* Bi2SeTe2, two-dimensional structure, double layer, interlayer rotation 180°, Te at the Se top site: DFT-PBE (remark: doubtful) electron affinity 5.2 eV
* InTe, two-dimensional structure, double layer, interlayer rotation 180°, Te at the In top site: optB86b-vdW electron affinity 4.3 eV
* WSeTe, two-dimensional structure: rev-vdW-DF2 (remark: doubtful) electron affinity 4.1 eV
* ZnSnTe2, two-dimensional structure, bilayer, 0° twist, Te at the hollow site: r2SCAN+D3(BJ) (remark: doubtful) electron affinity 5.6 eV
* BiSbSeTe2, two-dimensional structure, bilayer, 0° twist, Te atop Te: hybrid DFT (HSE06) (remark: doubtful) electron affinity 4.2 eV
* PtTe2, two-dimensional structure, bilayer, 180° twist, Te on top of Te: DFT (LDA) electron affinity 4.5 eV
* InGaTe2, sheet: HSE06@PBE (remark: doubtful) electron affinity 3.6 eV
* WSSe, sheet: vdW-DF-cx (remark: doubtful) electron affinity 3.4 eV
* BP, two-dimensional structure, bilayer, 180° twist, B on top of B: r2SCAN+rVV10 electron affinity 4.7 eV
* InS, two-dimensional structure: rVV10 electron affinity 4.9 eV
* CdCl2, two-dimensional structure: DFT (LDA) electron affinity 4.1 eV
* MoTe2, sheet, two layers, parallel, Te over a hollow: rev-vdW-DF2 (remark: doubtful) electron affinity 4.0 eV
* SiSSe, two-dimensional structure, two monolayers in the same orientation, selenium above sulfur: r2SCAN+D3(BJ) (remark: doubtful) electron affinity 5.6 eV
* InSbSe2Te, two-dimensional structure, untwisted bilayer, Te over deeper-lying Se: PBE+D3(BJ) (remark: doubtful) electron affinity 5.5 eV
* SnS2, sheet, two layers, turned 180°, S over S: PBE+D3(BJ) electron affinity 5.3 eV
* MoS2, two-dimensional structure, double layer, 180° relative rotation, S facing a hollow of the other layer: DFT (LDA) electron affinity 4.4 eV
* BN, two-dimensional structure: rev-vdW-DF2 electron affinity 1.7 eV
* Y2Te2Se, two-dimensional structure, bilayer, 0° twist, Te atop Te: revPBE+D3(BJ)-ATM electron affinity 4.9 eV
* BiSbSe2Te, two-dimensional structure, double layer, interlayer rotation 180°, Se at the Te top site: revPBE+D3(BJ) (remark: doubtful) electron affinity 4.4 eV
* ordered In0.5Ga0.5Se0.5Te0.5, two-dimensional structure, double layer, interlayer rotation 180°, Te at the Se top site: HSEsol (remark: doubtful) electron affinity 4.4 eV
* ordered In0.5Ga0.5Se, two-dimensional structure, double layer, interlayer rotation 180°, Se at the In top site: r2SCAN+D3(BJ) (remark: doubtful) electron affinity 4.6 eV
* MoSTe, two-dimensional structure, double layer, interlayer rotation 180°, S at the Te top site: r2SCAN+rVV10 (remark: doubtful) electron affinity 3.3 eV
* PbSe, two-dimensional structure, two monolayers in the same orientation, lead above selenium: DFT (LDA) (remark: doubtful) electron affinity 5.6 eV
* MoSeTe, sheet, two layers, parallel, Te over Mo: PBE+D3(BJ) (remark: doubtful) electron affinity 4.7 eV